Calculated properties

At the r2SCAN level, SrY4S6 in Cmcm shows an ε_2 at 3 eV excluding the intraband (Drude) term of 0.95 and an ε_2 at 5 eV excluding the intraband (Drude) term of 6.8.
At the r2SCAN level, Cs2AgPdF6 in Fm-3m shows an ε_2 at 0.5 eV excluding the intraband (Drude) term of 6.2, an ε_2 at 0.75 eV excluding the intraband (Drude) term of 0.48, an ε_2 at 1 eV excluding the intraband (Drude) term of 0.19, an ε_2 at 1.25 eV excluding the intraband (Drude) term of 1.5, an ε_2 at 1.5 eV excluding the intraband (Drude) term of 1.5 and an ε_2 at 2 eV excluding the intraband (Drude) term of 0.40.